Formula  Space group  Case  Theory  Result
K2HgBr3Cl  Cm  -  PBEsol  theoretical direct gap Eg,dir 2.344 eV
ordered Zr2Sn0.5Ge0.5  Imma  -  rSCAN  density of states within about 0.4 eV of the Fermi energy 0.738 states/eV per atom
CaZrBi2  R-3m  +1.2% uniaxial strain along [1-100]  HSE06  density of states within about 0.2 eV of the Fermi energy 0.181 states/eV per atom; average band velocity magnitude at EF 6.340 10⁵ m/s; E(ε) − E(0) 0.712 meV atom⁻¹; σ_uniaxial (tensile > 0) 0.685 GPa
Fe3PbGe2  P-6m2  -  AM05  net magnetic moment μ 1.06 μ_B/atom